First-principles data

compound, space group, case, theory, remark, result
La2RuNi3Si4, P-4m2, "Fe substitutional on Ru, 1/4 substitution", MACE-MPA-0 (machine-learned potential), -, substitution energy 0.8 eV
RhSbO4, P21/c, "(010) surface, 9.2 Å film", r2SCAN+rVV10, -, calculated E_gap 0.6 eV
SrIr2Si2(100) surface, I4/mmm, film thickness 8.2 Å, PBEsol, -, work function 4.1 eV
TiIrCoGe, I-4m2, -, r2SCAN+rVV10, -, enthalpy of formation -0.6 eV atom⁻¹
Ag4In(10-11) surface, R-3m, film thickness 7.7 Å, r2SCAN+SOC, -, DOS near E_F (about ±0.2 eV) 0.325 states/eV per atom
SnGe5Se3Te2S, Cm, -, PBEsol, doubtful: the gap is so narrow that the bands may be inverted, effective mass of electrons 0.19 m_e
Lu4Te3O4, C2/m, -, B1WC, -, calculated E_gap 1.1 eV
Ge6TeSeS4, Cm, -, PBEsol, -, enthalpy of formation -0.2 eV atom⁻¹
YbBr2(110) surface, Pnnm, film thickness 9.3 Å, sX-LDA, 4f levels left out, ionization energy 8.1 eV
FeGa4Al, I4/mcm, -, PBEsol, -, enthalpy of formation -0.2 eV atom⁻¹
TaV2Si6, C222, -, optB88-vdW, -, DOS near E_F (about ±0.4 eV) 0.399 states/eV per atom
YAgHfS4, Imma, "Ta substitutional on Hf, 12.5% Ta-doped", r2SCAN, -, total spin magnetic moment of the cell 1 Bohr magnetons; largest single-site spin moment (m_max) 0.477 Bohr magnetons
Lu4Ru7Ge6, Im-3m, "neutral Ru vacancy (4-fold site), 34-atom cell, chemical potentials of the pure elements", PBEsol, -, formation energy 1.5 eV
Ba3Sr3Ca8, P-1, "neutral Ca vacancy (next to 4 Ba, 6 Ca and 2 Sr), 28-atom cell, chemical potentials of the pure elements", PBEsol, -, formation energy 1.0 eV
Al4PAs3(11-20) surface, P3m1, film thickness 4.0 Å, HISS, doubtful: it includes the strain energy of another functional's geometry, surface energy γ 0.7 J m-2
YCuSe2, P21/c, "Zr substitutional on Y, 1/8 substitution", r2SCAN+D3(BJ), -, total spin magnetic moment of the cell 1 Bohr magnetons; largest single-site spin moment (m_max) 0.542 Bohr magnetons